Computed values

crystal & space group & case & method & remark & result \\
\hline
Sc3BO6 & Pnma & - & hybrid DFT (HSE06) & - & computed minimum direct band gap 6.35 eV; theoretical density 3.71 g cm⁻³; signed distance to the hull of all other phases (positive above) 28 meV/atom \\
Na₂Sr₂(O₂)₃ & No. 12 & - & HSEsol & - & cell volume per atom 13.2 Å^3/atom \\
CsThSnP₃ & No. 63 & - & DFT (r2SCAN) & - & theoretical density 4.90 g cm⁻³; signed distance to the hull of all other phases (positive above) 124 meV/atom; cohesive energy Ec 4.12 eV/atom \\
CuPS3 & P42/mnm & - & hybrid DFT (HSE06) & - & net magnetization 0.00 μB per atom \\
Li₃Pd₂H₃ & No. 139 & - & DFT (r2SCAN) & - & net magnetization 0.00 μB per atom \\
HgSn₆As₂ & No. 227 & - & the study of doping limits (r2SCAN, against HSE06's band edges) & - & E_pin(p-type) − E_VBM 0.70 eV; n-type doping limit below the conduction band minimum -0.28 eV \\
Cs₂NaGdHF₅ & No. 38 & site: Gd1 & PBEsol, at the ground state's structure & - & predicted Ce³⁺ 5d level position below the host CBM 1.48 eV \\
trititanium tetranitride (Ti₃N₄) & No. 12 & hydrogen interstitial (Hᵢ) & DFT (r2SCAN) & - & excess volume of the cell with one added H atom over the pristine cell 0.1 Å3; change in total magnetic moment of the cell on adding one H atom 0.00 μB \\
LiInHfZrS₆ & No. 15 & - & r2SCAN+rVV10 & - & cell volume per atom 21.5 Å^3/atom \\
HfTiCN & No. 166 & (01-18)-oriented surface & DFT (r2SCAN) & - & r2SCAN molecular adsorption energy of NH₃ -0.93 eV \\
Mn5MoO13 & P-3 & - & r2SCAN+U+rVV10 & the magnetic order is undecided & maximum local magnetic moment 2.71 μB; magnetisation μ0M 0.74 T; energetic preference for ferromagnetism over the lowest-lying alternative ordering 0.0 meV per magnetic atom \\
LiAg₃O₄ & No. 10 & - & DFT (r2SCAN) & - & compression modulus 88 GPa \\
AgCuZnSiS₄ & No. 82 & - & hybrid DFT (HSE06) & - & computed minimum direct band gap 2.42 eV \\
Y₄GaS₃ & No. 139 & - & r2SCAN+rVV10 & - & compression modulus 87 GPa \\
Be₂SnSiAs₄ & No. 82 & - & r2SCAN+rVV10 & - & theoretical density 4.73 g cm⁻³; signed distance to the hull of all other phases (positive above) 14 meV/atom; cohesive energy Ec 3.79 eV/atom \\
Fe₅Co₂Ga & No. 123 & (001)-oriented surface, slab: large & DFT (r2SCAN) & - & H adsorption energy (r2SCAN) -0.44 eV; N adsorption energy (r2SCAN) -1.53 eV; hydrogen adsorption energy minus nitrogen adsorption energy with the r2SCAN meta-GGA functional 1.09 eV \\
In2AlAs3 & I-4m2 & Ge on As's site & the study of a defect (r2SCAN+rVV10, against HSE06's band edges) & - & defect formation enthalpy at mid-gap EF under the growth conditions most favourable to the defect 0.65 eV \\
KGaTi₃O₈ & No. 10 & - & DFT (r2SCAN) & - & net magnetization 0.00 μB per atom \\
Ba₂SrLa₂Cu₂Ti₃O₁₅ & No. 28 & - & r2SCAN+U & the crystal is unstable & ΔE for O₂ release 0.98 eV per molecule \\
Rb₂V(PO₄)₂ & No. 2 & - & r2SCAN+U & - & formation enthalpy -2.53 eV/atom \\
Th₃Tl₅ & No. 63 & (111)-oriented surface & r2SCAN+rVV10 & - & vacuum work function 3.96 eV \\
YOsIr & No. 74 & (301)-oriented surface & DFT (r2SCAN) & - & surface formation energy 2.22 J/m2 \\
Os₃Ir₇Al₁₁ & No. 160 & - & DFT (r2SCAN) & - & formation enthalpy -0.87 eV/atom \\
Cr₂GeO₅ & No. 15 & - & DFT (r2SCAN) & - & net magnetization 0.00 μB per atom \\